First-principles data

## Cs₄SnGe₈ (Cm, No. 8), temperature: 300
Boltzmann equation in r²SCAN results
average frequency-normalised phonon linewidth at 300 K (Boltzmann transport, r2SCAN): 8.44 %